| Formula | Space group | System | Method | Remark | Total magnetic moment per cell [μ_B] | Maximum local spin moment [μ_B] |
|---|---|---|---|---|---|---|
| BSe (boron monoselenide) | - | neutral vacant boron site in a sheet, 36-atom cell | HSEsol | doubtful | 0.000 | 0.000 |
| Cd5B3O9F | Cm | neutral vacant cadmium site (next to 6 O), 36-atom cell | DFT (PBEsol) | - | 2 | 0.145 |
| InMoO4F | C2/m | phosphorus substitutional on oxygen (site 3 of 3), 1 in 16 | DFT-LDA | - | 1 | 0.662 |
| Cs3ReO4 | Imm2 | fluorine substitutional on oxygen (5-fold site), 1 in 16 | r2SCAN meta-GGA | - | 1 | 0.428 |
| Al3PAs2 | Pm | neutral vacant arsenic site (site 3 of 4), 48-atom cell | r2SCAN meta-GGA | - | 1 | 0.149 |
| RbAuI4O12 | C2 | neutral gold antisite on the iodine site (site 1 of 2), 36-atom cell | r2SCAN meta-GGA | - | 2 | 0.803 |
| Al4TeSe2S | P3m1 | Bi substituting for S, 1 in 4 | DFT-LDA | doubtful: the moment doesn't fit the electron count, so bands are partly filled on this k-mesh | 0.562 | 0.226 |
| Ga8Se5S3 | P3m1 | germanium substitutional on gallium (site 2 of 8), 1 in 24 | rVV10 | doubtful | 0.250 | 0.036 |
| beta′-molybdenum trioxide | - | phosphorus substitutional on molybdenum (4-fold site), 1 in 8 | DFT-LDA | - | 1 | 0.429 |
| MgBrAt | C2/m | aluminum substitutional on magnesium, 1 in 12 | r²SCAN+D3(BJ) | - | 1 | 0.426 |
| LaBiAl2O6 | Imm2 | phosphorus substitutional on oxygen (site 2 of 3), 16.7% P | r2SCAN meta-GGA | doubtful | 0.037 | 0.019 |
| Ge2SnF8 | - | neutral vacant fluorine site (site 1 of 3) in a sheet, 33-atom cell | DFT (PBEsol) | - | 1 | 0.216 |